First-principles data

At the r2SCAN+rVV10 and HSE06 level, (NH4)2Cu(PO3F)2·2H2O (C2/m) (remark: has imaginary modes) shows a clamped-ion dielectric permittivity ε(∞) of 2.35, a refraction index of 1.53, an optical anisotropy Δn of 0.072, a below-gap reflectance of 0.044, an electronic polarizability α_e of 17.1 Å³ per formula unit and a largest ω_LO among the polar modes of 3604 cm-1.
According to HSE06 + spin-orbit coupling, Bi2GeTe4 (R-3m) has a Seebeck coefficient S (undoped, DOS scattering, 300 K) of -102 uV/K, a Seebeck coefficient S (undoped, DOS scattering, 600 K) of -57 uV/K and a Seebeck coefficient S (undoped, DOS scattering, 900 K) of -41 uV/K.
At the DFT (r2SCAN) level, MgCrO4 (C2/m) shows an average on-site force constant of Mg of 140 N/m, an average on-site force constant of Cr of 1016 N/m and an average on-site force constant of O of 284 N/m.
According to DFT (r2SCAN), yttrium cyanamide (R-3c) has a closest C–N contact distance of 1.22 Å and a closest Y–N contact distance of 2.34 Å.